We ran r²SCAN ΔSCF on r²SCAN+rVV10 geometries on a Br atom (bonded to Hf; one of 2 alike) of intact adsorbed HfBr4 on hydroxylated (-111) surface of monoclinic ZrO2 with 4.5 bridging OH groups per nm² (θ = 0.75 nm⁻²) (remark: not checked against measurements; a bond of the surface opens) and found that its ΔBE(Br 3d5/2) vs. Br bonded to Hf in HfBr4(g) is -3.02 eV, its ΔBE_initial(Br 3d5/2) vs. Br bonded to Hf in HfBr4(g) is -2.04 eV and its electronic relaxation part of the bromine 3d5/2 XPS shift, referenced to Br attached to Hf in HfBr4 vapour is -0.98 eV. When a Br atom (bonded to Zn of the surface; accepting an H bond from S) of reacted HBr (split into Br (on Zn) and H (on S)) on bare zinc-blende ZnS(110) (coverage 0.82 per nm²) is calculated with PBEsol ΔSCF on r²SCAN+rVV10 geometries (remark: not checked against measurements; other products may be lower), the ΔBE(Br 3d5/2) vs. Br bonded to H in HBr(g) is -3.66 eV. We ran PBEsol ΔSCF on r²SCAN+rVV10 geometries on a Br atom (in Br2HHfO; bonded to Hf) of the adsorbed product of the step O-HfBr3* + H2O → O-HfBr2(OH)* + HBr (earlier: HfBr4 binds at O-H and loses Br as HBr) on hydroxylated (-111) surface of monoclinic HfO2 with 2.3 terminal and 2.3 bridging OH groups per nm² (θ = 0.76 nm⁻²) (remark: not checked against measurements; the product may have lower forms) and found that its ΔBE(Br 3d5/2) vs. Br bonded to Hf in HfBr4(g) is -2.11 eV. We ran PBEsol ΔSCF on r²SCAN+rVV10 geometries on a Br atom (in Br3Ti; bonded to Ti, and to Si of the surface) of reacted TiBr4 (split into Br3Ti (on Ni and Si) and Br (on Si)) on clean NiSi(010) slab (Miller indices referred to the Pnma cell with b shortest) (θ = 0.89 nm⁻²) (remark: not checked against measurements; the thin slab distorts; the surface is metastable, as it has a lower form; other products may be lower) and found that its ΔBE(Br 3d5/2) vs. Br bonded to Ti in TiBr4(g) (adsorbate-free surface work function Φ added) is -2.11 eV. When a Br atom (bonded to Si and Co of the surface; one of 2 alike) of reacted SiBr4 (split into Br2Si (on Co and Si) and 2 × Br (on Co and Si)) on bare CoSi2(111), ending in a Si-Co-Si trilayer (coverage 0.91 per nm²) is calculated with r²SCAN ΔSCF on r²SCAN+rVV10 geometries (remark: not checked against measurements; other products may be lower), the ΔBE(Br 3d5/2) vs. Br bonded to Si in SiBr4(g) (adsorbate-free surface work function Φ added) is -2.34 eV, the Br 3d5/2 BE shift, initial-state part (adsorbate-free surface WF added, reference: Br bonded to Si in gas-phase SiBr4) is 0.52 eV and the electronic relaxation part of the work-function-corrected bromine 3d5/2 XPS shift vs. Br attached to Si in SiBr4 vapour (Φ of the adsorbate-free surface added) is -2.86 eV. We ran r²SCAN ΔSCF on r²SCAN+rVV10 geometries on a Br atom (bonded to Hf; accepting an H bond from N; one of 4 alike) of intact adsorbed HfBr4 on TiN(111) with a full NH adlayer extending the nitrogen sublattice (θ = 1.08 nm⁻²) (remark: not checked against measurements; an idealized termination) and found that its ΔBE(Br 3d5/2) vs. Br bonded to Hf in HfBr4(g) (adsorbate-free surface work function Φ added) is -5.53 eV, its Br 3d5/2 BE shift, initial-state part (adsorbate-free surface WF added, reference: Br bonded to Hf in gas-phase HfBr4) is -3.82 eV and its electronic relaxation part of the work-function-corrected bromine 3d5/2 XPS shift vs. Br attached to Hf in HfBr4 vapour (Φ of the adsorbate-free surface added) is -1.71 eV. When a Br atom (bonded to Si) of intact adsorbed SiBr4 on (0001) face of ruthenium with 25% of its hcp hollows filled by oxygen in a 2×2 superstructure (θ = 0.99 nm⁻²) is calculated with r²SCAN ΔSCF on r²SCAN+rVV10 geometries (remark: not checked against measurements; at best metastable, as a reacted form is lower), the ΔBE(Br 3d5/2) vs. Br bonded to Si in SiBr4(g) (adsorbate-free surface work function Φ added) is -1.96 eV, the Br 3d5/2 BE shift, initial-state part (adsorbate-free surface WF added, reference: Br bonded to Si in gas-phase SiBr4) is 0.25 eV and the electronic relaxation part of the work-function-corrected bromine 3d5/2 XPS shift vs. Br attached to Si in SiBr4 vapour (Φ of the adsorbate-free surface added) is -2.21 eV. When a Br atom (bonded to Ti, and to 3 Rh of the surface) of intact adsorbed TiBr4 on clean Rh(111) surface (θ = 1.01 nm⁻²) is calculated with PBEsol ΔSCF on r²SCAN+rVV10 geometries (remark: not checked against measurements; partly dissociated, with a bond stretched by over 18%), the ΔBE(Br 3d5/2) vs. Br bonded to Ti in TiBr4(g) (adsorbate-free surface work function Φ added) is -1.71 eV.